First-principles data

Formula & Space group & Method & Result \\
\hline
ordered Mg$_{0.5}$Zn$_{2.5}$Zr$_{2}$ & P4/mmm & r2SCAN meta-GGA & elastic constant (C11) 121 GPa; elastic constant (C12) 81.3 GPa; elastic constant (C13) 87.2 GPa; elastic constant (C33) 123 GPa; elastic constant (C44) 60.6 GPa; elastic constant (C66) 71.4 GPa \\
CsGaI$_{4}$ & I$\bar{4}$ & r2SCAN+rVV10 & hole mass (in the ab plane) 2.6 m_e; hole mass (along c) 3.2 m_e \\
Tl$_{3}$AgPu$_{2}$Se$_{6}$ & C2/m & HSE06 hybrid DFT & calculated least direct gap 0.64 eV \\
KSr$_{2}$IrH$_{8}$ & P$\bar{3}$m1 & r2SCAN meta-GGA & mean Bader basin volume (K) 20.2 Å³; mean Bader basin volume (Sr) 19.4 Å³; mean Bader basin volume (Ir) 19.4 Å³; mean Bader basin volume (H) 10.2 Å³ \\
Cs$_{2}$KNpF$_{6}$ & R$\bar{3}$m & HSE06 hybrid DFT & calculated least direct gap 2.52 eV \\
Sc$_{3}$BBi & Cmmm & r2SCAN meta-GGA & electrons per atom (filled shells, Bi 6p) 3.9; band centre from the Fermi level (filled shells, Bi 6p) -3.13 eV \\
LaMoO$_{4}$Cl & P2$_{1}$/c & HSE06 hybrid DFT & calculated least direct gap 4.14 eV; calculated band gap with spin-orbit coupling 4.13 eV \\
Sc2NiCu & Fm-3m & r2SCAN meta-GGA & mean Bader basin volume (Sc) 11.2 Å³; mean Bader basin volume (Ni) 21.9 Å³; mean Bader basin volume (Cu) 20.7 Å³ \\
K$_{2}$ZnPb & Cmcm & r2SCAN meta-GGA & nearest neighbours (Zn–Pb) 2.66 Å; nearest neighbours (K–Pb) 3.72 Å \\
LiMgGa$_{4}$ & P$\bar{6}$m2 & r2SCAN meta-GGA & volume 18 Å³ per atom \\
Ac$_{2}$PH$_{2}$I & P$\bar{3}$m1 & r2SCAN meta-GGA & electrons per atom (filled shells, Ac 6d) 1.9; electrons per atom (filled shells, Ac 5f) 0.4; band centre from the valence band top (filled shells, Ac 5f) -1.69 eV; electrons per atom (filled shells, P 3p) 3.8; band centre from the valence band top (filled shells, P 3p) -0.79 eV; electrons per atom (filled shells, H 1s) 1.1 \\
NiZn$_{2}$In & Cmcm & r2SCAN meta-GGA & states at the Fermi level per eV per atom of its element (Ni 3d) 0.32; states at the Fermi level per eV per atom of its element (Zn 3d) 0.007; states at the Fermi level per eV per atom of its element (In 5s) 0.048; states at the Fermi level per eV per atom of its element (In 5p) 0.37 \\